Computed values

* MoReS4, 2D form, strained +3% along both in-plane axes: r2SCAN mean distance to the nearest neighbour 2.394 Å, height between the outermost atoms 3.043 Å, shortest distance from S to its first shell of neighbours 2.384 Å, longest distance from S to its first shell of neighbours 2.465 Å
* monoclinic CdZn3S3Se (space group Cm, #8), keeping the MgZn3S3Se lattice: PBEsol mean distance to the nearest neighbour 2.343 Å, mean distance from the Cd site to its 4 nearest neighbours 2.489 Å
* CdMg7S6Se2 (space group P3m1), +3% biaxial strain in the (0001) plane, other dimensions held: HSE06 mean distance to the nearest neighbour 2.508 Å, shortest distance from Cd to its first shell of neighbours 2.574 Å, longest distance from Cd to its first shell of neighbours 2.586 Å
* monoclinic Mn5Fe (space group Cm, #8), (100)-plane biaxial strain: +1.6%: r2SCAN (remark: doubtful) mean distance to the nearest neighbour 2.392 Å, shortest distance from Mn to its first shell of neighbours 2.360 Å, longest distance from Mn to its first shell of neighbours 2.506 Å
* Au3Ga3Se4Te2 (space group Cm), on the lattice of In3Ga3Se4Te2: r2SCAN+D3(BJ) mean distance to the nearest neighbour 2.479 Å, mean distance from the Au site to its 4 nearest neighbours 2.765 Å
* tetragonal AcInOSe2 (space group P4/nmm, #129), keeping the AcInOS2 lattice: HSE06 mean distance to the nearest neighbour 2.462 Å, mean distance from the Se site to its first shell of neighbours 2.499 Å
* monoclinic ZnSn2O5 (space group C2/c, #15), keeping the ZnGe2O5 lattice: r2SCAN mean distance to the nearest neighbour 1.861 Å, mean distance from the Sn site to its first shell of neighbours 1.927 Å
* orthorhombic La2Au4Zn2AlGa (space group C222, #21), [100], [010] shear strain component = +5.4%: r2SCAN mean distance to the nearest neighbour 2.710 Å, longest distance from La to its first shell of neighbours 3.595 Å
* IrNiPd4 (space group Amm2), +1.5% biaxial strain in the (001) plane, other dimensions held: PBEsol mean distance to the nearest neighbour 2.669 Å, shortest distance from Ir to its first shell of neighbours 2.696 Å, longest distance from Ir to its first shell of neighbours 2.781 Å
* orthorhombic lanthanum orthotantalate, uniaxial [100] strain of +3%, laterally clamped: r2SCAN mean distance to the nearest neighbour 2.035 Å, shortest distance from Ta to its first shell of neighbours 1.910 Å, longest distance from Ta to its first shell of neighbours 2.081 Å
* monoclinic Au6InSn2 (space group C2/m, #12), [100], [010] shear strain component = +2.25%: PBEsol mean distance to the nearest neighbour 2.829 Å, shortest distance from In to its first shell of neighbours 2.835 Å, longest distance from In to its first shell of neighbours 2.913 Å
* trigonal TlNO2 (thallous nitrite) (space group P3121, #152), +2.4% biaxial strain parallel to (0001), zero out-of-plane strain: HSE06 mean distance to the nearest neighbour 1.667 Å, shortest distance from Tl to its first shell of neighbours 2.913 Å, longest distance from Tl to its first shell of neighbours 3.394 Å
* triclinic C6H11NO2 (space group P-1, #2), uniaxial [010] strain of +1.5%, laterally clamped: r2SCAN+D3(BJ) mean distance to the nearest neighbour 1.106 Å, shortest distance from O to its first shell of neighbours 1.256 Å, longest distance from O to its first shell of neighbours 1.266 Å
* ReSeTe, 2D form: r2SCAN+rVV10 mean distance to the nearest neighbour 2.587 Å, height between the outermost atoms 10.99 Å, lattice constant a 3.292 Å, mean distance from the Re site to its 6 nearest neighbours 2.638 Å
* zinc orthosilicate-II, uniaxial [001] strain of -3%, laterally clamped: PBEsol mean distance to the nearest neighbour 1.726 Å, shortest distance from Zn to its first shell of neighbours 1.941 Å, longest distance from Zn to its first shell of neighbours 1.945 Å
* Li2CaGeSe4 (space group I-42m), on the lattice of Li2PbGeSe4: PBEsol mean distance to the nearest neighbour 2.521 Å, mean distance from the Ca site to its 8 nearest neighbours 3.222 Å
* rhombohedral CdGaSbS (space group R3m, #160), +3% biaxial strain parallel to (11-20), zero out-of-plane strain: r2SCAN mean distance to the nearest neighbour 2.518 Å, shortest distance from Sb to its first shell of neighbours 2.655 Å, longest distance from Sb to its first shell of neighbours 2.862 Å
* perovskite strontium tin oxide (space group Pnma, #62), [001], [010] shear strain component = +1.8%: HSE06 mean distance to the nearest neighbour 2.146 Å, shortest distance from Sn to its first shell of neighbours 2.053 Å, longest distance from Sn to its first shell of neighbours 2.062 Å
* hexagonal Ti4GaSiC2 (space group P-6m2, #187), keeping the Ti4CdSiC2 lattice: r2SCAN mean distance to the nearest neighbour 2.303 Å, mean distance from the Ga site to its 12 nearest neighbours 2.997 Å
* hexagonal TiTe (titanium(II) telluride) (space group P-6m2, #187), keeping the ZrTe lattice: r2SCAN mean distance to the nearest neighbour 2.928 Å, mean distance from the Ti site to its 6 nearest neighbours 2.928 Å
* orthorhombic Fe3CoPt4Ni4 (space group Pmm2, #25), [001], [100] shear strain component = +1.8%: PBEsol mean distance to the nearest neighbour 2.549 Å, shortest distance from Pt to its first shell of neighbours 2.532 Å, longest distance from Pt to its first shell of neighbours 2.667 Å
* famatinite-type Cu3AsSe4, [100], [001] shear strain component = +5.4%: r2SCAN mean distance to the nearest neighbour 2.383 Å, shortest distance from Cu to its first shell of neighbours 2.371 Å, longest distance from Cu to its first shell of neighbours 2.417 Å
* monoclinic Co4PdPt3 (space group Cm, #8), [100], [010] shear strain component = +0.75%: PBEsol mean distance to the nearest neighbour 2.466 Å, shortest distance from Pt to its first shell of neighbours 2.574 Å, longest distance from Pt to its first shell of neighbours 2.878 Å
* rhombohedral VSn2S6 (space group R-3, #148), keeping the NbSn2S6 lattice: r2SCAN+rVV10 mean distance to the nearest neighbour 2.441 Å, mean distance from the V site to its 6 nearest neighbours 2.399 Å
* tetragonal TiNiCo2 (space group P4/mmm, #123), keeping the TiRhCo2 lattice: r2SCAN (remark: doubtful) mean distance to the nearest neighbour 2.573 Å, mean distance from the Ni site to its 12 nearest neighbours 2.579 Å
* tetragonal Pt4Cu3Al (space group I4/mmm, #139), +2% biaxial strain parallel to (001), zero out-of-plane strain: r2SCAN mean distance to the nearest neighbour 2.646 Å, shortest distance from Cu to its first shell of neighbours 2.638 Å, longest distance from Cu to its first shell of neighbours 2.873 Å
* tetragonal HfVO4 (space group I41md, #109), uniaxial [100] strain of +1.5%, laterally clamped: r2SCAN mean distance to the nearest neighbour 1.942 Å, shortest distance from V to its first shell of neighbours 1.906 Å, longest distance from V to its first shell of neighbours 2.045 Å
* orthorhombic GeNiSi (space group Pnma, #62), keeping the GeRuSi lattice: r2SCAN mean distance to the nearest neighbour 2.380 Å, mean distance from the Ni site to its 10 nearest neighbours 2.673 Å
* Sc2Ni4AlSi3 (space group P-4m2), +2.25% shear strain between [110] and [001]: r2SCAN mean distance to the nearest neighbour 2.373 Å, shortest distance from Si to its first shell of neighbours 2.200 Å, longest distance from Si to its first shell of neighbours 2.336 Å
* tetragonal Ca4Rh2Au2CN (space group I4/mmm, #139), keeping the Sr4Rh2Au2CN lattice: r2SCAN mean distance to the nearest neighbour 2.477 Å, mean distance from the Ca site to its 2 nearest neighbours 2.703 Å
* monoclinic TiTeSe2 (space group Pm, #6), uniaxial [100] strain of +3.6%, laterally clamped: r2SCAN+D3(BJ) mean distance to the nearest neighbour 2.572 Å, shortest distance from Ti to its first shell of neighbours 2.595 Å
* tetragonal Ti5In4 (space group I4/mmm, #139), [100], [001] shear strain component = +2.25%: r2SCAN mean distance to the nearest neighbour 2.847 Å, shortest distance from In to its first shell of neighbours 2.888 Å, longest distance from In to its first shell of neighbours 3.406 Å